Computed values

Compound  Space group  System  Theory  Remark  Result  observed
GaInHf₄C₂  C2/m, No. 12  -  r²SCAN  -  DOS within ~0.4 eV of EF 0.268 states/eV per atom; formation energy referenced to the P63/mmc phases of Hf₂GaC and Hf₂InC 12.70 meV per atom  -
CdSnO3  P21/m  (010) surface, 11.4 Å film  r²SCAN  -  E_vac − E_VBM 6.04 eV  -
Co₂Ca₃O₆  R-3c, No. 167  Mg_Co defect (site 1 of 2), site fraction 1/8  r²SCAN  -  a-axis lattice constant 9.048 Å; unit-cell parameter c 10.36 Å; average bond length at the dopant site (6 nearest neighbors) 2.106 Å; change in cell volume per atom 0.076 %  -
Li₂MgSiSe₂S₂  C2, No. 5  -  r²SCAN  doubtful  electron effective mass m* 0.33 m_0  -
Sn₃Hf₂S₁₀  P-3m1, No. 164  V_Hf⁰ defect, 45-atom simulation cell  DD-PBE0+SOC  -  calculated largest eigenvalue gap in the neighborhood of the Fermi level 1.615 eV; calculated occupied-unoccupied gap 1.615 eV  -
Au₂MnMg  -  (110)-oriented film, ~9 Å thick, outermost Mg replaced by Al  HSE03  -  calculated bandgap energy 0.00 eV  -
CuGeP2  I-42d  (110) surface, 7.5 Å film  BEEF-vdW  -  work function φ 5.26 eV  -
AlZnMn₂  P4/mmm, No. 123  -  r²SCAN  -  bulk elastic modulus 96 GPa  -
Pb₂AcNaS₄  I4/mmm, No. 139  (100) surface, thickness t = 14.8 Å  PET-OMat-S (machine-learned potential)  -  surface energy per unit area 0.28 J m⁻²  -
Cu₃KSe₂  C2/m, No. 12  V_Se⁰ defect (4-fold site), 36-atom simulation cell  revPBE0  -  calculated largest eigenvalue gap in the neighborhood of the Fermi level 2.238 eV; calculated occupied-unoccupied gap 2.238 eV  -
Pt₈SrBaB₂  P6/mmm, No. 191  Baᵢ⁰ defect, 36-atom simulation cell  HISS  doubtful: a label or description may not fit the structure that was computed  DOS within ~0.4 eV of EF 0.250 states/eV per atom  -
Al5P2AsSb2  Cm  neutral P-on-Al antisite (next to 1 P and 3 Sb), 30-atom cell  r²SCAN  -  net μ_spin per cell 0.001 μB; maximum spin magnetic moment on a single atom 0.000 μB  -
Nb3Cr  Fm-3m  (110) surface, 11.2 Å film  r²SCAN+SOC  -  surface energy per unit area 2.36 J m⁻²  -
Zn₃Ta  P6₃/mmc, No. 194  -  HISS  -  DOS within ~0.4 eV of EF 0.248 states/eV per atom  -
In6As5Sb  C2  Pb substituting for In (next to 4 As), 1 in 24  optB88-vdW  doubtful: it includes the strain energy of another functional's geometry  substitutional energy 0.91 eV  -
Al₂ZnLa₄  R-3m, No. 166  (10-11) surface, thickness t = 4.5 Å  GGA-PBEsol  -  DOS within ~0.2 eV of EF 1.445 states/eV per atom  -
β-SnTe  -  (11-20) surface, thickness t = 4.4 Å  r²SCAN  -  E_vac − E_VBM 4.52 eV  -
ZnCu₂GeSe₄  Fmm2, No. 42  -  HSE12  -  calculated bandgap energy 1.20 eV  ZnCu2GeSe4 (phase not stated): band gap 1.6 eV (direct)
Sr2Ag6In  P-3m1  -  r²SCAN  -  ΔHf -0.24 eV per atom  -
InP  P42/mnm  (100) surface, 10.8 Å film  OFR2  doubtful: it includes the strain energy of another functional's geometry  surface energy per unit area 0.46 J m⁻²  InP (F-43m): surface energy 0.86 J/m² (single crystal, (110) face, indentation bend fracture)
Mg3Y2Co2  Cmmm  (100) surface, 3.7 Å film  r²SCAN  -  magnetization M 0.32 μB per atom  -
Ba₉K₉Sb₈Te  R3m, No. 160  close dopant pair  HSE  doubtful: the k-mesh, or the interpolation on it, may be too coarse  calculated largest eigenvalue gap in the neighborhood of the Fermi level 1.007 eV  -
CuCaO₂  P4/mmm, No. 123  Sn_Cu defect, doped with 12.5% tin  r²SCAN-L  -  DOS within ~0.4 eV of EF 0.120 states/eV per atom  -
SnGe7  P-4m2  -  r²SCAN  -  calculated occupied-unoccupied gap 0.000 eV  -